First-principles data

Formula	Symmetry	Case	Theory	Ionization energy (HSE06) [eV]	E_vac − E_C (HSE06) [eV]
tetragonal AlCu₂InSe₄	I4̄	(110)-oriented surface	HSE06, as a correction to r²SCAN	5.83	4.23